Within HSE06, triclinic Ag4LaTe8Y3 in P1, no. 1 is found to have a computed bandgap of 1.34 eV.